Relaxed structures from a DFT study of interstitial Nb at the 1/2⟨111⟩ edge dislocation in Nb (Im-3m)

They can include metastable forms and reference structures, such as a clean host or a free molecule. Learned potentials proposed many of the starting structures, and made any amorphous part.

The defect in the perfect supercell (Nb217), relaxed in PBEsol with the first 39 atoms held:
217
Lattice="22.6749 0 0 11.3375 20.8283 4.0084 0 0 8.0168" pbc="T T T"
Nb 14.172 0 0
Nb 15.117 0 2.672
Nb 15.117 9.257 2.672
Nb 12.282 13.886 2.672
Nb 15.117 13.886 2.672
Nb 17.951 13.886 2.672
Nb 14.172 2.314 4.008
Nb 14.172 6.943 4.008
Nb 14.172 11.571 4.008
Nb 22.675 16.2 4.008
Nb 25.509 16.2 4.008
Nb 28.344 16.2 4.008
Nb 13.227 0 5.345
Nb 13.227 9.257 5.345
Nb 10.393 13.886 5.345
Nb 13.227 13.886 5.345
Nb 16.061 13.886 5.345
Nb 18.896 13.886 5.345
Nb 24.565 18.514 5.345
Nb 27.399 18.514 5.345
Nb 12.282 11.571 6.681
Nb 15.117 11.571 6.681
Nb 20.785 16.2 6.681
Nb 23.62 16.2 6.681
Nb 26.454 16.2 6.681
Nb 29.288 16.2 6.681
Nb 14.172 9.257 8.017
Nb 11.338 13.886 8.017
Nb 14.172 13.886 8.017
Nb 17.006 13.886 8.017
Nb 25.509 18.514 8.017
Nb 13.227 11.571 9.353
Nb 16.061 11.571 9.353
Nb 21.73 16.2 9.353
Nb 24.565 16.2 9.353
Nb 27.399 16.2 9.353
Nb 30.233 16.2 9.353
Nb 23.62 18.514 10.689
Nb 26.454 18.514 10.689
Nb 16.989 0 0.016
Nb 7.583 2.292 1.334
Nb 10.402 2.296 1.334
Nb 13.232 2.311 1.335
Nb 16.053 2.324 1.346
Nb 16.056 6.947 1.339
Nb 18.888 6.955 1.345
Nb 24.531 6.957 1.345
Nb 4.753 2.255 1.371
Nb 18.867 2.311 1.374
Nb 21.661 2.294 1.39
Nb 21.709 6.965 1.355
Nb 1.699 1.7 1.743
Nb 6.649 4.618 2.644
Nb 9.467 4.617 2.649
Nb 6.67 9.287 2.612
Nb 9.495 9.263 2.633
Nb 23.601 9.303 2.638
Nb 26.452 9.33 2.565
Nb 12.291 4.62 2.664
Nb 15.115 4.631 2.676
Nb 17.946 4.637 2.694
Nb 20.753 4.622 2.711
Nb 3.811 4.654 2.655
Nb 12.297 9.251 2.661
Nb 17.941 9.261 2.671
Nb 20.767 9.263 2.661
Nb 23.54 4.596 2.767
Nb 5.733 6.981 3.923
Nb 25.498 6.981 3.867
Nb 28.395 11.671 3.938
Nb 5.68 2.283 4
Nb 8.519 2.303 3.999
Nb 11.35 2.309 4.003
Nb 16.993 2.321 4.028
Nb 11.351 6.935 3.989
Nb 16.995 6.949 4.013
Nb 8.549 6.955 3.959
Nb 19.826 6.956 4.016
Nb 22.664 6.976 4.014
Nb 8.551 11.585 3.98
Nb 11.357 11.577 3.998
Nb 16.997 11.577 4.006
Nb 19.825 11.583 3.999
Nb 22.647 11.593 3.986
Nb 25.487 11.624 3.959
Nb 11.327 16.174 4.022
Nb 14.177 16.169 4.031
Nb 17.022 16.193 4.023
Nb 19.847 16.199 4.011
Nb 31.168 16.193 4.01
Nb 14.187 20.714 4.027
Nb 17.016 20.804 4.025
Nb 19.855 20.814 4.014
Nb 22.686 20.823 4.009
Nb 2.849 2.28 4.149
Nb 19.796 2.302 4.057
Nb 22.611 2.275 4.093
Nb 33.948 20.747 4.058
Nb 31.131 20.814 4.052
Nb 27.509 9.539 5.149
Nb 4.804 4.664 5.247
Nb 7.592 4.636 5.303
Nb 10.4 4.62 5.322
Nb 13.23 4.625 5.34
Nb 7.651 9.293 5.291
Nb 10.425 9.264 5.316
Nb 16.054 9.262 5.344
Nb 18.887 9.269 5.34
Nb 21.703 9.283 5.326
Nb 24.523 9.34 5.277
Nb 7.576 13.896 5.34
Nb 21.714 13.895 5.333
Nb 24.546 13.919 5.323
Nb 27.4 13.918 5.335
Nb 21.741 18.511 5.348
Nb 16.048 0.005 5.356
Nb 16.055 4.637 5.352
Nb 18.878 4.641 5.366
Nb 21.695 4.641 5.372
Nb 24.532 4.605 5.357
Nb 13.234 18.422 5.371
Nb 10.347 18.471 5.367
Nb 16.084 18.465 5.371
Nb 18.917 18.5 5.355
Nb 30.2 18.501 5.362
Nb 26.643 7.542 6.284
Nb 9.478 6.947 6.643
Nb 6.686 6.965 6.625
Nb 23.591 7.008 6.642
Nb 23.525 2.208 6.72
Nb 3.814 2.305 6.67
Nb 6.635 2.295 6.66
Nb 9.457 2.303 6.671
Nb 12.289 2.31 6.677
Nb 15.112 2.323 6.688
Nb 17.933 2.319 6.707
Nb 20.735 2.307 6.736
Nb 12.292 6.933 6.67
Nb 15.113 6.946 6.681
Nb 17.942 6.962 6.682
Nb 20.761 6.966 6.682
Nb 6.66 11.615 6.658
Nb 9.482 11.584 6.662
Nb 17.94 11.575 6.677
Nb 20.765 11.587 6.67
Nb 23.599 11.622 6.654
Nb 26.449 11.666 6.653
Nb 9.432 16.189 6.683
Nb 12.284 16.168 6.69
Nb 15.136 16.167 6.702
Nb 17.967 16.191 6.692
Nb 15.159 20.746 6.748
Nb 17.979 20.805 6.697
Nb 20.795 20.817 6.684
Nb 23.628 20.823 6.681
Nb 29.256 20.821 6.709
Nb 32.031 20.793 6.733
Nb 12.168 20.536 6.882
Nb 3.348 5.555 7.474
Nb 5.802 4.568 8.024
Nb 8.551 4.621 7.993
Nb 11.345 4.615 8.005
Nb 14.173 4.628 8.016
Nb 17 4.641 8.028
Nb 19.794 4.637 8.04
Nb 22.544 4.696 8.006
Nb 5.734 9.339 7.968
Nb 8.551 9.273 7.973
Nb 11.355 9.256 8
Nb 16.995 9.263 8.015
Nb 19.826 9.273 8.01
Nb 22.666 9.285 7.998
Nb 25.497 9.375 7.996
Nb 8.516 13.892 8.014
Nb 19.834 13.887 8.014
Nb 22.66 13.893 8.002
Nb 25.506 13.918 7.994
Nb 28.356 13.913 8.004
Nb 17.034 18.494 8.037
Nb 19.856 18.504 8.026
Nb 22.684 18.509 8.019
Nb 28.325 18.508 8.028
Nb 31.132 18.5 8.045
Nb 11.286 18.411 8.09
Nb 14.195 18.462 8.067
Nb 2.311 3.686 8.566
Nb 10.413 6.938 9.326
Nb 13.233 6.934 9.345
Nb 7.611 6.952 9.297
Nb 4.819 7.051 9.31
Nb 7.597 11.588 9.327
Nb 10.42 11.575 9.337
Nb 18.886 11.574 9.347
Nb 21.709 11.577 9.334
Nb 24.549 11.622 9.312
Nb 27.412 11.621 9.3
Nb 10.381 16.176 9.371
Nb 13.236 16.183 9.371
Nb 16.079 16.186 9.369
Nb 18.904 16.194 9.361
Nb 16.081 20.783 9.386
Nb 18.915 20.824 9.363
Nb 21.741 20.825 9.354
Nb 30.187 20.822 9.392
Nb 33.011 20.799 9.414
Nb 13.231 20.757 9.459
Nb 9.461 13.884 10.686
Nb 20.776 13.893 10.681
Nb 23.602 13.9 10.673
Nb 26.447 13.903 10.671
Nb 29.306 13.91 10.67
Nb 12.271 18.466 10.742
Nb 15.133 18.465 10.73
Nb 17.972 18.51 10.707
Nb 20.795 18.512 10.695
Nb 29.263 18.509 10.704
Nb 32.086 18.497 10.716
